Ni3 Se4 Te2 (C2/m) was studied in DFT-r2SCAN, where its n(Se 4p) per atom summed over filled states equals 4.4 and its occupied Se 4p band center relative to the Fermi level equals -4.01 eV.
Within r2SCAN+rVV10, Bi2 Sr1 Zn2 (P-3m1) is found to have a Sr 4d PDOS at EF (states/eV/Sr atom) of 0.012, a Zn 3d PDOS at EF (states/eV/Zn atom) of 0.002, a Bi 6s PDOS at EF (states/eV/Bi atom) of 0.003 and a Bi 6p PDOS at EF (states/eV/Bi atom) of 0.090.
Within DFT-r2SCAN, Ba2 Bi1 O4 (I4/mmm) is found to have a λ_dip (reflectance) of 690 nm and a reflectivity at the dip of 6 %.
Cu1 In2 Mg2 (Ibam) was studied in DFT-r2SCAN (remark: elastically unstable), where its elastic constant C11 equals 58.5 GPa, its elastic constant C12 equals 43.9 GPa, its elastic constant C13 equals 37.1 GPa, its elastic constant C22 equals 95.7 GPa, its elastic constant C23 equals 31.4 GPa and its elastic constant C33 equals 63.5 GPa.
Ca1 F9 Pd3 (Cc) was studied in DFT-r2SCAN, where its average QTAIM charge of Ca equals 1.70 e, its average QTAIM charge of Pd equals 1.38 e and its average QTAIM charge of F equals -0.65 e.
I6 In1 Sc1 Sn1 (P312) was studied in r2SCAN+rVV10, where its formation energy equals -0.89 eV/atom.
Within DFT-r2SCAN, Cu3 Ni1 Sr2 (Fmmm) is found to have a real part of the dielectric function at 633 nm of -2.2 and an Im(ε) at 633 nm of 13.
Within r2SCAN+rVV10 shifted to the HSE06 gap, Br10 Cs4 Ge3 (I4/mmm) is found to have a zero-frequency electronic refractive index of 2.40, a clamped-ion dielectric permittivity ε(∞) of 5.75, a refractive index at 589 nm of 2.66, a zero-frequency electronic birefringence Δn(0) of 0.249, a birefringence Δn at 589 nm of 0.195 and a photon energy at which the direct absorption coefficient reaches 1 μm⁻¹ of 1.26 eV.
Ni1 O6 Sr4 (R-3c) was studied in r2SCAN+U shifted to the HSE06 gap, where its zero-frequency electronic refractive index equals 2.16, its clamped-ion dielectric permittivity ε(∞) equals 4.66, its refractive index at 589 nm equals 2.33, its zero-frequency electronic birefringence Δn(0) equals 0.016, its birefringence Δn at 589 nm equals 0.023 and its Abbe number (νd) equals 6.7.
Within DFT-r2SCAN, Co1 Fe1 P2 Sr1 (I-4m2) is found to have an ε2 at 0.5 eV excluding the intraband (Drude) term of 24, an ε2 at 0.75 eV excluding the intraband (Drude) term of 22, an ε2 at 1 eV excluding the intraband (Drude) term of 18, an ε2 at 1.25 eV excluding the intraband (Drude) term of 27, an ε2 at 1.5 eV excluding the intraband (Drude) term of 18 and an ε2 at 2 eV excluding the intraband (Drude) term of 14.
Within DFT-r2SCAN, CrPd14Bi (P4/mmm) is found to have a Drude plasma energy ħΩ_p of 3.44 eV, a root-mean-square Fermi velocity of 2.34 ×10⁵ m/s, a ρ·λ of 11.1 ×10⁻¹⁶ Ω m², a plasma frequency along the direction where it is lowest of 3.21 eV, a largest intraband plasma frequency of 3.55 eV and a resistivity scaling figure of merit ρλ for the best axis of 10.6 ×10⁻¹⁶ Ω m².
Within DFT-r2SCAN, Al1 Sb3 Zr5 (P63/mcm) is found to have a spectral reflectance R(λ) at 450 nm of 45 %, a spectral reflectance R(λ) at 550 nm of 51 %, a spectral reflectance R(λ) at 633 nm of 55 % and a spectral reflectance R(λ) at 650 nm of 56 %.
Within DFT-r2SCAN, Cl2 Cu1 F2 K2 (Cmce) is found to have a net spin moment of 0.14 μB per atom.
Within r2SCAN+rVV10, Ba6BiAs2P (P21/c) is found to have a n(As 4s) per atom summed over filled states of 1.8, a centre of gravity of the occupied As 4s states with respect to the top of the valence band of -8.69 eV, a n(As 4p) per atom summed over filled states of 4.9, a centre of gravity of the occupied As 4p states with respect to the top of the valence band of -0.71 eV, a n(P 3p) per atom summed over filled states of 5.0 and a centre of gravity of the occupied P 3p states with respect to the top of the valence band of -0.95 eV.
Ca2 In1 O1 Y1 (P4/mmm) was studied in DFT-r2SCAN, where its D(EF) equals 0.073 per eV per atom.
HfSbH (P-6m2) was studied in DFT-HSE06, where its computed band-gap energy equals 0.25 eV.
Within DFT-HSE06, As6 Co1 Mn1 (C2/m) is found to have a computed band-gap energy of 0.00 eV.
Within r2SCAN+rVV10, C14H8Mn2N2O10 (P21/c) is found to have a formation energy of -0.71 eV/atom.
Within DFT-r2SCAN, Au1 Ba1 Mg1 Zn2 (Imm2) is found to have a magnitude of the Mg quadrupole coupling constant of 0.887 MHz and a Mg NQR frequency ν_NQR (highest line) of 0.241 MHz.
Ba1 F1 S2 Sc1 (P4/mmm) was studied in DFT-r2SCAN, where its average QTAIM charge of Ba equals 1.53 e, its average QTAIM charge of Sc equals 2.00 e, its average QTAIM charge of S equals -1.35 e and its average QTAIM charge of F equals -0.82 e.
Al1 O4 Ta1 (I41/a) was studied in DFT-r2SCAN, where its ab-plane hole mass equals 3.5 m0 and its hole eff. mass (c direction) equals 3.2 m0.
FeNbS5 (P21/m) was studied in r2SCAN+rVV10, where its D(EF) equals 0.21 per eV per atom.
Al3 Pt2 Sr1 (C2/m) was studied in DFT-r2SCAN, where its formation energy equals -0.96 eV/atom.
Within DFT-r2SCAN, Ga2 Pd1 Rh1 Sc4 (R-3m) is found to have a cell volume per atom of 18.0 A^3/atom.
Fe2 Ge2 Yb1 (I4/mmm) was studied in DFT-r2SCAN, where its mean atoms-in-molecules (AIM) basin volume for Yb equals 15.4 Å^3, its mean atoms-in-molecules (AIM) basin volume for Fe equals 13.6 Å^3 and its mean atoms-in-molecules (AIM) basin volume for Ge equals 20.1 Å^3.
Pr1 Rb1 S2 (R-3m) was studied in r2SCAN+rVV10 shifted to the HSE06 gap (remark: 4f levels left out), where its photon energy at which the direct absorption coefficient reaches 1 μm⁻¹ equals 3.58 eV, its computed E_onset − Eg equals 0.45 eV, its photon energy at which the direct absorption coefficient reaches 10 μm⁻¹ equals 3.69 eV, its α_dir(589 nm) equals 0.00 per μm and its photovoltaic efficiency limit of a 0.5 μm film from direct optical transitions equals 0.8 %.
O9 Ti3 V2 (C2/c) was studied in r2SCAN+U, where its elastic constant C44 equals 113 GPa, its elastic constant C55 equals 78.3 GPa, its elastic constant C66 equals 103 GPa, its elastic constant C15 equals 5.3 GPa, its elastic constant C25 equals 5.7 GPa and its elastic constant C35 equals -29.1 GPa.
Within DFT-r2SCAN, La2Pd4InSn (P-3m1) is found to have a density of states at the Fermi energy including spin-orbit interaction of 0.52 per eV per atom.
Within r2SCAN+U, CaCu3Ga2Ru2O12 (C2/m) is found to have a net spin moment of 0.15 μB per atom.
As4 Ca3 Ni2 (C2/m) was studied in DFT-r2SCAN, where its avg. Im ε_inter for λ from 800 to 2500 nm equals 11.
ordered Mg2.75Zn2.25Cu (Cmmm) was studied in DFT-r2SCAN, where its Mg–Cu nearest-neighbor distance equals 2.59 Å, its Cu–Zn nearest-neighbor distance equals 2.65 Å and its Mg–Zn nearest-neighbor distance equals 2.82 Å.
Ba3 Ga1 Sb1 (C2/m) was studied in r2SCAN+rVV10, where its elastic constant C44 equals 13.0 GPa, its elastic constant C55 equals 9.9 GPa, its elastic constant C66 equals 8.9 GPa, its elastic constant C15 equals -6.3 GPa, its elastic constant C25 equals -0.9 GPa and its elastic constant C35 equals -3.8 GPa.